Simulation summary

[HSE] monoclinic ZrO2 (P21/c), Al on Zr's site next to C on O's site, charge +2, spin 1/2, on the O site with 3 Zr at a mean 2.09 Å, about C1 symmetry, nucleus: Zr with 7 O at 2.08 to 2.30 Å, 3.21 Å from the atom with the most spin (remark: the isotropic part is numerically unsure by about 3 MHz; the isotropic part lacks core polarization): ⁹¹Zr hyperfine interaction tensor eigenvalue closest to zero = -20.3 MHz, intermediate-magnitude principal value of the ⁹¹Zr hyperfine tensor = -20.7 MHz, largest-magnitude principal value of the ⁹¹Zr hyperfine tensor = -28.0 MHz